Computed values

Task: estimate the DD-r2SCAN result for the Se_O defect in InGaZnO₄ (IGZO) in P2/m (cation-ordered model, O sublattice site surrounded by 2 Ga + 2 Zn at 2.03 Å on average, spin moment 1 μB at charge +1 and 0 μB at charge 0, higher-energy local minimum at charge 0) (remark: one charge is never the lowest (negative U); such values missed their lab check).
Answer: lattice relaxation energy in charge state +1, starting from the relaxed structure of charge state 0 0.76 eV, HR factor, q = +1, starting at the q = 0 geometry 25, energy of the effective phonon mode at charge +1, 1D configuration coordinate for the +1/0 transition 24 meV, lattice relaxation energy in charge state 0, starting from the relaxed structure of charge state +1 0.86 eV, HR factor, q = 0, starting at the q = +1 geometry 28 and energy of the effective phonon mode at charge 0, 1D configuration coordinate for the +1/0 transition 25 meV